Computed values

monoclinic platinum palladium titanium germanide (PtPdTi2Ge4) [Pm, #6], on the lattice of PtPdNi2Ge4 / PW91 / electronic DOS in a window of about ±0.2 eV centered on the Fermi energy: 0.436 states/eV per atom
cubic perovskite LiWO3 [Pm-3m, #221] / PBE+U (remark: doubtful) / electronic DOS in a window of about ±0.2 eV centered on the Fermi energy: 0.202 states/eV per atom